DFT results

[RPBE on rescaled r2SCAN geometries] CoSi2 (space group #225), one B atom captured by the Co monovacancy (remark: not checked against measurements; the lowest interstitial has a host atom off its site, which may take a high barrier to reach; in the undisturbed crystal it would dissolve less, bind to vacancies much more strongly and perhaps move faster): log10 of the vacancies per host atom needed to trap half of the B (100 °C) = -18.5, log10 of the vacancies per host atom needed to trap half of the B (400 °C) = -10.1, log10 of the vacancies per host atom needed to trap half of the B (800 °C) = -6.2